DFT results

Calculations on the rutile O₂V (001) surface (7.1 Å thin film) with PBE yield a mean nearest-neighbor separation of 1.836 Å, a slab thickness between the outermost nuclei of 5.667 Å and a shortest interatomic distance of 1.772 Å.
With PBE, we obtain for the MoTi (100) surface [Cmmm] (11.1 Å thin film) a mean nearest-neighbor separation of 2.622 Å, a slab thickness between the outermost nuclei of 9.406 Å and a shortest interatomic distance of 2.569 Å.
With PBEsol, we obtain for the NZr (101̄0) surface [P6₃/mmc] (5.5 Å thin film) a mean nearest-neighbor separation of 2.188 Å, a slab thickness between the outermost nuclei of 3.925 Å and a shortest interatomic distance of 2.166 Å.
With PBE, we obtain for the N₃TiZr₂ (101̄0) surface [P3̄m1] (11.0 Å thin film) a mean nearest-neighbor separation of 2.121 Å, a slab thickness between the outermost nuclei of 9.796 Å and a shortest interatomic distance of 1.930 Å.
With PBEsol, we obtain for the β-SiZr (010) surface (14.8 Å thin film) a mean nearest-neighbor separation of 2.625 Å, a slab thickness between the outermost nuclei of 12.39 Å and a shortest interatomic distance of 2.447 Å.
Calculations on the B2 CoFe (110) surface (9.9 Å thin film) with PBEsol yield a mean nearest-neighbor separation of 2.388 Å, a slab thickness between the outermost nuclei of 7.968 Å and a shortest interatomic distance of 2.328 Å.
With PBEsol, we obtain for the perovskite CaO₃Ti (001) surface [Pnma] (10.7 Å thin film) a mean nearest-neighbor separation of 1.947 Å, a slab thickness between the outermost nuclei of 9.847 Å and a shortest interatomic distance of 1.760 Å.
Calculations on the GePbSn₂ (112̄0) surface [P3m1] (9.0 Å thin film) with PBEsol yield a mean nearest-neighbor separation of 2.804 Å, a slab thickness between the outermost nuclei of 6.495 Å and a shortest interatomic distance of 2.692 Å.
With PBE, we obtain for the As₂BaCr₂ (101) surface [I4/mmm] (11.8 Å thin film) (remark: not the ground state) a mean nearest-neighbor separation of 2.623 Å, a slab thickness between the outermost nuclei of 10.55 Å and a shortest interatomic distance of 2.424 Å.
With PBE, we obtain for the (110) surface of zinc-blende GaP [F-43m] (3.9 Å film) a mean nearest-neighbor separation of 2.305 Å, a slab thickness between the outermost nuclei of 2.343 Å and a shortest interatomic distance of 2.305 Å.
Calculations on a (111) film of PtIn2 (about 15 Å thick, with Al for the outermost In) with PBEsol yield a mean nearest-neighbor separation of 2.705 Å, a z_max − z_min of the atomic positions of 11.74 Å and a nearest-neighbour distance from a substitution site to the rest of the slab of 2.632 Å.
With PBEsol, we obtain for the (010) surface of CaSn [Cmcm] (11.5 Å film) a mean nearest-neighbor separation of 3.084 Å, a slab thickness between the outermost nuclei of 8.538 Å and a shortest interatomic distance of 2.941 Å.